Computed values

Compound & Space group & Theory & G$_{Hill}$ [GPa] & Polycrystalline Young's modulus (Hill) [GPa] & c$_{11}$ [GPa] & c$_{12}$ [GPa] & c$_{13}$ [GPa] & c$_{33}$ [GPa] \\
\hline
MgLaAg2Ga2 & P-3m1 & PET-MAD-S 1.6 (machine-learned potential) & 26.83 & 71.37 & 125.6 & 55.93 & 42.03 & 103.9 \\